DFT results

With r²SCAN, we obtain for LaPtPdIn in R3m a ΔE_f of -0.9 eV atom⁻¹.
Calculations on La2Al2TeSe3 in Pm with optPBE-vdW yield a harmonic mean of the directional hole effective masses of 0.338 m0.
With PBEsol, we obtain for CsNa2NbO4 in I-42m an arithmetic mean of the Voigt and Reuss shear moduli of 18.29 GPa, a polycrystalline Young's modulus (Hill) of 47.68 GPa, a C11 of 82.82 GPa, a C12 of 30.57 GPa and a C13 of 25.13 GPa.
With LDA, we obtain for Ga2ZnZr in P4/mmm (at 1.5 GPa) a cell volume per atom of 16 Å3/atom.
With r²SCAN, we obtain for InSe (indium(II) selenide) in I4/mcm a cell volume per atom of 28 Å3/atom.
With r²SCAN, we obtain for Ca6FNPbSn in F-43m a CBM effective mass of 0.08 m0.
With r²SCAN, we obtain for Ge6SiSn in R3m a ΔE_f of 0.0 eV atom⁻¹.
With MACE-MPA-0 (machine-learned potential), we obtain for TaNbCo6Al4 in I4/mmm (-1.5% biaxial strain in the (001) plane) (remark: without LO-TO splitting) a highest Γ-point phonon frequency of 383 cm⁻¹.
With HSE03, we obtain for wurtzite AlAs in P63mc (at 2 GPa) a computed band gap of 2.2 eV. Experiment gives AlAs (zinc blende, F-43m) at ambient pressure a band gap of 2.2 eV (300 K).
With PBEsol, we obtain for MgRh4Y in F-43m (remark: without LO-TO splitting) a highest Γ-point phonon frequency of 303 cm⁻¹.
Calculations on As8MgSi4Zn3 in P1 with PET-OMat-S (machine-learned potential) yield a ΔE_f of -0.2 eV atom⁻¹.
With BEEF-vdW, we obtain for PdRuTi4 in P4/mmm a near-Fermi-level density of states (DOS, window half-width ≈ 0.4 eV) of 0.833 states/eV per atom.
Calculations on AlSnZr4 in I422 with PBEsol yield a ΔE_f of -0.4 eV atom⁻¹.
Calculations on Co3Cu in I4/mmm with r²SCAN+SOC yield a near-Fermi-level density of states (DOS, window half-width ≈ 0.2 eV) of 0.875 states/eV per atom, a largest atomic spin magnetic moment of 1.973 Bohr magnetons and a largest magnitude of the atomic orbital moment μ_L of 0.082 Bohr magnetons.
With HSE06, we obtain for Al2CoCu in Fm-3m a B_0 of 161 GPa.
With r²SCAN+SOC, we obtain for La2AlSi2 in Immm a near-Fermi-level density of states (DOS, window half-width ≈ 0.2 eV) of 0.665 states/eV per atom.
Calculations on B4InN5 in Imm2 (at 3 GPa) with r²SCAN yield a cell volume per atom of 7 Å3/atom.
Calculations on Ti2Fe3P2 in R3m with PBEsol+U yield a CBM effective mass of 0.68 m0.
With HSE06, we obtain for AlFe2Ga3Rh6 in I4mm a near-Fermi-level density of states (DOS, window half-width ≈ 0.4 eV) of 0.279 states/eV per atom, a near-E_F spin polarization of -30.28 %, a largest atomic spin magnetic moment of 3.720 Bohr magnetons and a FeRh3Al2–FeRh3Ga2 mixing energy (P4/mmm endmembers as reference) of 0.191 meV per atom.
With PET-OMAD-S (machine-learned potential), we obtain for VPdSi2 in P4/mmm a lowest optical phonon frequency at Γ (imaginary shown as negative) of 52.10 cm⁻¹.
Calculations on AgAl3Si2Zr3 in P-62m with PET-OMat-S (machine-learned potential) yield a ΔE_f of -0.5 eV atom⁻¹.
Calculations on Al3InP2Sb2 in Amm2 with PBEsol yield a B_0 of 63 GPa.
Calculations on Au3KNa2PSb in R3m with SOGGA yield a cell volume per atom of 24 Å3/atom.
Calculations on CaSrF2 in C2/m with PBEsol yield a near-Fermi-level density of states (DOS, window half-width ≈ 0.4 eV) of 0.475 states/eV per atom and a highest phonon frequency at q = 0 for the cell used in the calculation of 290.7 cm⁻¹.
Calculations on GeMg4S5 in I4 with HISS yield a computed band gap of 2.6 eV.
Calculations on KS3Sn in P-1 with PBEsol yield an ε_s of 11.
With PET-MAD-S 1.6 (machine-learned potential), we obtain for HgPb2Se6Sn3 in C2/m a cell volume per atom of 28 Å3/atom.
With r²SCAN+rVV10+SOC, we obtain for AlIn4N5 in R3m a cell volume per atom of 14 Å3/atom.
With r²SCAN, we obtain for AlAsGaN in P-4m2 a ΔE_f of -0.5 eV atom⁻¹.
Calculations on Te4W3 in P63/m (on the lattice of Nb3Te4) with r²SCAN yield a near-Fermi-level density of states (DOS, window half-width ≈ 0.4 eV) of 0.722 states/eV per atom.
With LDA, we obtain for ScTaO4 (scandium orthotantalate) in I-4m2 (-2.25% uniaxial strain along [001]) a strain energy E_s of 3.099 meV per atom and an axial stress under uniaxial loading (tensile positive) of -3.125 GPa.
Calculations on Al2BGaP4 in Amm2 with r²SCAN yield a computed minimum direct energy gap of 1.174 eV.